DFT results

Task: estimate the PBE result for a neutral As vacancy (site 3 of 3) in In2PAs (Pmm2) (24-atom cell).
Answer: mean outward displacement of first-shell atoms from the defect site -0.153 Å and largest displacement of a host atom 0.760 Å

Q: What does PBEsol give for the neutral v_Mn defect in rock-salt MnO (Fm-3m) (32 atoms per supercell) (remark: not the ground state)?
A: The mean outward displacement of first-shell atoms from the defect site is 0.172 Å and the largest displacement of a host atom is 0.172 Å.

Q: What does PBE give for a neutral Rh vacancy (site 2 of 2) in Rh6PbGe (P-6m2) (24-atom cell)?
A: The mean outward displacement of first-shell atoms from the defect site is -0.020 Å and the largest displacement of a host atom is 0.213 Å.

Task: estimate the PBEsol result for the neutral v_Sc defect in ScInGa2O6 (R3) (40 atoms per supercell).
Answer: mean outward displacement of first-shell atoms from the defect site 0.170 Å and largest displacement of a host atom 0.414 Å

Q: What does PBEsol give for the neutral v_N defect (site 2 of 3) in Sc4InN5 (R-3m) (30 atoms per supercell)?
A: The mean outward displacement of first-shell atoms from the defect site is 0.099 Å and the largest displacement of a host atom is 0.102 Å.

Task: estimate the rVV10 result for the neutral Se_Te defect (site 6 of 7) in W4SeTe7 (P3m1) (36 atoms per supercell).
Answer: mean outward displacement of first-shell atoms from the defect site -0.082 Å and largest displacement of a host atom 0.083 Å

Q: What does r2SCAN give for the neutral v_Rh defect in cubic RhSi (P213) (32 atoms per supercell)?
A: The mean outward displacement of first-shell atoms from the defect site is -0.022 Å and the largest displacement of a host atom is 0.146 Å.

Q: What does PBEsol give for the neutral v_Te defect in AgAlTe2 (R-3m) (28 atoms per supercell)?
A: The mean outward displacement of first-shell atoms from the defect site is -0.648 Å and the largest displacement of a host atom is 1.801 Å.

Task: estimate the PBEsol result for the neutral v_Al defect in ScIn2AlO6 (R3) (40 atoms per supercell).
Answer: mean outward displacement of first-shell atoms from the defect site 0.211 Å and largest displacement of a host atom 0.272 Å

Q: What does PBE give for the neutral Li_Br defect in LiBr (I4/mmm) (32-atom simulation cell, +2% equibiaxial strain parallel to (001))?
A: The mean outward displacement of first-shell atoms from the defect site is -0.201 Å and the largest displacement of a host atom is 0.705 Å.

Task: estimate the PBEsol result for the neutral v_Ga defect (site 1 of 2) in GaAlN2 (P3m1) (32 atoms per supercell).
Answer: mean outward displacement of first-shell atoms from the defect site 0.180 Å and largest displacement of a host atom 0.188 Å

Task: estimate the PBEsol result for the neutral Co_Ni defect in TiCoNiSi6 (P3m1) (36 atoms per supercell).
Answer: mean outward displacement of first-shell atoms from the defect site -0.025 Å and largest displacement of a host atom 0.028 Å

Task: estimate the r2SCAN result for the neutral v_Te defect in SnTe2 (I41/amd) (24 atoms per supercell).
Answer: mean outward displacement of first-shell atoms from the defect site 0.281 Å and largest displacement of a host atom 0.319 Å

Task: estimate the PBEsol result for the neutral Se_S defect (site 2 of 4) in Mg2Zn3S4Se (Cm) (30 atoms per supercell).
Answer: mean outward displacement of first-shell atoms from the defect site 0.092 Å and largest displacement of a host atom 0.122 Å

Task: estimate the r2SCAN result for the neutral Hf_Zr defect in Hf3ZrC4 (Pmmm) (32 atoms per supercell).
Answer: mean outward displacement of first-shell atoms from the defect site -0.013 Å and largest displacement of a host atom 0.013 Å

Q: What does PBEsol give for the neutral v_Li defect in LiFeP (P4/nmm) (24 atoms per supercell)?
A: The mean outward displacement of first-shell atoms from the defect site is -0.006 Å and the largest displacement of a host atom is 0.051 Å.